r²SCAN+rVV10 predicts that Rb3Mg2Br2Cl5 in I4/mmm has a B$_{0}$ of 28 GPa.
r2SCAN predicts that monoclinic RuBiS in P2$_{1}$/c has an effective mass of electrons of 0.52 m_e.